According to GGA-PBEsol, Cu9InSn2 (P2) (on the lattice of Au9InSn2) has a ⟨dNN⟩ of 2.561 Å and a Cu-site bond length averaged over the 12 nearest neighbours of 2.917 Å.
At the GGA-PBE level, cesium tin(IV) iodide (Cs2SnI6) (Fm-3m, #225) (ε = +2% along [111], all other strain components zero) shows a ⟨dNN⟩ of 3.213 Å, a minimum distance from Sn to its nearest neighbors of 2.913 Å and a distance from tin to the furthest atom in its first coordination sphere of 2.913 Å.
At the r²SCAN level, Al2BiAs (P-4m2, #115) (with the lattice vectors of Al2SbAs) shows a ⟨dNN⟩ of 2.528 Å and a Bi-site bond length averaged over the 4 nearest neighbours of 2.659 Å.
At the GGA-PBEsol level, NiCuAl4 (Cmmm, #65) (with the lattice vectors of PtCuAl4) shows a ⟨dNN⟩ of 2.524 Å and a Ni-site bond length averaged over the 10 nearest neighbours of 2.590 Å.
At the GGA-PBEsol level, anatase titanium dioxide ((001)-plane biaxial strain: +2%, cell clamped out of plane) shows a ⟨dNN⟩ of 1.969 Å, a minimum distance from Ti to its nearest neighbors of 1.969 Å and a distance from titanium to the furthest atom in its first coordination sphere of 1.985 Å.
At the GGA-PBEsol level, rock-salt RbCl (Fm-3m) (+3% biaxial strain in the (001) plane, other dimensions held) shows a ⟨dNN⟩ of 3.272 Å, a minimum distance from Rb to its nearest neighbors of 3.272 Å and a distance from rubidium to the furthest atom in its first coordination sphere of 3.370 Å.
At the GGA-PBE level, a sheet of BiInSe3 (+0.8% biaxial strain in its plane) shows a ⟨dNN⟩ of 2.829 Å, a z_max − z_min of the atomic positions of 6.659 Å, a minimum distance from In to its nearest neighbors of 2.712 Å and a distance from indium to the furthest atom in its first coordination sphere of 2.995 Å.
According to GGA-PBEsol, an atomically thin sheet of GST124 (GeSb2Te4) has a ⟨dNN⟩ of 2.958 Å, a z_max − z_min of the atomic positions of 10.74 Å, a unit-cell parameter a of 4.206 Å and a Ge-site bond length averaged over the 6 nearest neighbours of 2.949 Å.
According to GGA-PBEsol, Fe3Ga3N4Cl4 (Imm2, #44) ((001)-plane biaxial strain: +2.4%, cell clamped out of plane) has a ⟨dNN⟩ of 2.060 Å, a minimum distance from N to its nearest neighbors of 1.917 Å and a distance from nitrogen to the furthest atom in its first coordination sphere of 2.055 Å.
According to GGA-PBEsol, PdSeS (Pca2_1, #29) (shear strain of +3.38% between the [010] and [001] directions) has a ⟨dNN⟩ of 2.278 Å, a minimum distance from Pd to its nearest neighbors of 2.327 Å and a distance from palladium to the furthest atom in its first coordination sphere of 2.448 Å.
According to GGA-PBEsol, VCo2NiSi2 (P2_1/m, #11) (ε = +1% along [001], all other strain components zero) has a ⟨dNN⟩ of 2.296 Å, a minimum distance from Co to its nearest neighbors of 2.213 Å and a distance from cobalt to the furthest atom in its first coordination sphere of 2.767 Å.
At the GGA-PBEsol level, Hg2SeTe (R3m) (on the lattice of Cd2SeTe) shows a ⟨dNN⟩ of 2.683 Å and a Hg-site bond length averaged over the 4 nearest neighbours of 2.727 Å.
At the GGA-PBEsol level, Nb6WC2O5 (P3m1, #156) (with the lattice vectors of Nb6WC2N5) shows a ⟨dNN⟩ of 2.174 Å and an O-site bond length averaged over the 6 nearest neighbours of 2.235 Å.
At the GGA-PBE level, CrVO3 (R3c, #161) (shear strain of +4.5% between the [1-100] and [11-20] directions) shows a ⟨dNN⟩ of 1.959 Å, a minimum distance from Cr to its nearest neighbors of 1.960 Å and a distance from chromium to the furthest atom in its first coordination sphere of 2.049 Å.
At the r2SCAN+D3(BJ) level, alpha-silver(II) fluoride ((001)-plane biaxial strain: +3%, cell clamped out of plane) shows a ⟨dNN⟩ of 2.095 Å, a minimum distance from Ag to its nearest neighbors of 2.095 Å and a distance from silver to the furthest atom in its first coordination sphere of 2.108 Å.
At the GGA-PBEsol level, an atomically thin sheet of TaWTe4 shows a ⟨dNN⟩ of 2.731 Å, a z_max − z_min of the atomic positions of 3.823 Å, a unit-cell parameter a of 3.542 Å, a b-axis lattice constant of 6.141 Å and a Te-site bond length averaged over the 3 nearest neighbours of 2.753 Å.
According to GGA-PBEsol, HfZr2CN2 (P3m1, #156) (ε = +2.4% along [0001], all other strain components zero) has a ⟨dNN⟩ of 2.291 Å, a minimum distance from C to its nearest neighbors of 2.275 Å and a distance from carbon to the furthest atom in its first coordination sphere of 2.320 Å.
At the GGA-PBE level, Ta2W3N5 (P-6m2, #187) (with the lattice vectors of V2W3N5) shows a ⟨dNN⟩ of 2.145 Å and a Ta-site bond length averaged over the 6 nearest neighbours of 2.159 Å.
According to GGA-PBEsol, WCu (R-3m, #166) (with the lattice vectors of TiCu) has a ⟨dNN⟩ of 2.654 Å and a W-site bond length averaged over the 12 nearest neighbours of 2.691 Å.
At the GGA-PBEsol level, AuLi2AsTe4 (P-42m, #111) ((110)-plane biaxial strain: -2.4%, cell clamped out of plane) shows a ⟨dNN⟩ of 2.628 Å, a minimum distance from Au to its nearest neighbors of 2.652 Å and a distance from gold to the furthest atom in its first coordination sphere of 2.671 Å.
At the GGA-PBEsol level, Fe2AgCo (Cmmm, #65) (with the lattice vectors of Fe2RhCo) shows a ⟨dNN⟩ of 2.410 Å and an Ag-site bond length averaged over the 14 nearest neighbours of 2.712 Å.
According to GGA-PBE, ordered In0.6Ga0.2Sc0.2N (R3m, #160) (with the lattice vectors of In3GaAlN5) has a ⟨dNN⟩ of 2.063 Å and a Sc-site bond length averaged over the 4 nearest neighbours of 2.069 Å.
At the GGA-PBEsol level, PbSi4C3Ge2 (P3m1, #156) (remark: doubtful: the k-mesh, or the interpolation on it, may be too coarse) shows a ⟨dNN⟩ of 2.114 Å and a Pb-site bond length averaged over the 10 nearest neighbours of 3.172 Å.
At the r²SCAN level, NaAuCl2 (P4/mmm, #123) (with the lattice vectors of NaAgCl2) shows a ⟨dNN⟩ of 2.773 Å and an Au-site bond length averaged over the 6 nearest neighbours of 2.777 Å.
According to GGA-PBEsol, Fe3Co4Ni5 (P2/m, #10) (shear strain of +3% between the [001] and [010] directions) has a ⟨dNN⟩ of 2.414 Å, a minimum distance from Co to its nearest neighbors of 2.413 Å and a distance from cobalt to the furthest atom in its first coordination sphere of 2.498 Å.
According to GGA-PBEsol, Hf2TiN3 (Immm, #71) ((010)-plane biaxial strain: +3%, cell clamped out of plane) has a ⟨dNN⟩ of 2.207 Å, a minimum distance from Ti to its nearest neighbors of 2.206 Å and a distance from titanium to the furthest atom in its first coordination sphere of 2.282 Å.
At the GGA-PBEsol level, TbAg2Ga (Fm-3m, #225) (ε = -2.4% along [001], all other strain components zero) shows a ⟨dNN⟩ of 2.895 Å, a minimum distance from Ga to its nearest neighbors of 2.895 Å and a distance from gallium to the furthest atom in its first coordination sphere of 2.895 Å.
At the GGA-PBEsol level, Pt3Zn3Ga2 (Pmm2) (on the lattice of Pt3Zn3Sn2) shows a ⟨dNN⟩ of 2.615 Å and a first-shell ⟨d⟩ at the Ga site of 2.892 Å.
According to GGA-PBEsol, ordered Ga0.75Al0.25P0.75As0.25 (R3m, #160) ((0001)-plane biaxial strain: +3%, cell clamped out of plane) has a ⟨dNN⟩ of 2.397 Å, a minimum distance from As to its nearest neighbors of 2.461 Å and a distance from arsenic to the furthest atom in its first coordination sphere of 2.475 Å.
According to r²SCAN, ordered Hf0.5Ti0.5Se2 (Cmmm, #65) (ε = +4.5% along [100], all other strain components zero) has a ⟨dNN⟩ of 2.573 Å, a minimum distance from Hf to its nearest neighbors of 2.591 Å and a distance from hafnium to the furthest atom in its first coordination sphere of 2.857 Å.
At the GGA-PBEsol level, an atomically thin sheet of Bi3SbTe6 (+1% in-plane biaxial strain) shows a ⟨dNN⟩ of 3.051 Å, a z_max − z_min of the atomic positions of 7.409 Å, a minimum distance from Sb to its nearest neighbors of 2.958 Å and a distance from antimony to the furthest atom in its first coordination sphere of 3.199 Å.
According to GGA-PBEsol, Mn2Pt3Ni3 (P4mm) (+3% uniaxial strain along [100], other dimensions held) has a ⟨dNN⟩ of 2.540 Å, a minimum distance from Mn to its nearest neighbors of 2.482 Å and a distance from manganese to the furthest atom in its first coordination sphere of 2.795 Å.